Calculated properties

* clean cobalt (0001) surface, bis(cyclopentadienyl)dimethylhafnium adsorbed, surface cell area 0.84 nm²: r2SCAN+rVV10 shortest distance from the molecule's C to the surface's Co 2.22 Å, elongation of the molecule's most stretched Hf-C bond on adsorption 6 %, net Bader charge of the adsorbed molecule 0.06 e